GGA-PBEsol run on tetragonal Ba₂TiMnSb₄ in I4̄m2, (100)-oriented surface, 11.1 Å thick (remark: doubtful) finished: E_vac − E_F = 3.41 eV
GGA-PBE run on FeSi-type osmium monosilicide, neutral Si vacancy, 32-atom supercell finished: computed highest occupied to lowest unoccupied eigenvalue gap = 0.000 eV
RPBE run on hexagonal Tl₃Br₂I in P6̄m2, neutral Tl vacancy (next to 3 Br and 3 I), 24-atom supercell (remark: doubtful) finished: total spin magnetic moment of the cell = 0.369 Bohr magnetons, maximum local spin moment = 0.048 Bohr magnetons
SevenNet-l3i5+D3(BJ) (machine-learned potential) run on HfO2 in Pca21, (100) surface, 10.5 Å film finished: specific surface energy = 1.56 J m⁻²
r²SCAN run on orthorhombic titanium monosilicide in Cmmm, neutral H interstitial, 32-atom supercell finished: DOS near E_F (about ±0.4 eV) = 0.530 states/eV per atom
GGA-PBEsol run on zinc-blende indium(III) antimonide in F4̄3m, (110)-oriented surface, 13.8 Å thick finished: specific surface energy = 0.44 J m⁻²
r²SCAN run on SnGe in R-3m, Sb substituting for Sn, 1 in 14 (remark: doubtful: it includes the strain energy of another functional's geometry) finished: ΔE_sub = 0.11 eV
GGA-PBEsol run on trigonal TaSiC₂ in P3m1, P atom occupying a C lattice site (site 3 of 6), substitution level 1/18 finished: DOS near E_F (about ±0.4 eV) = 0.333 states/eV per atom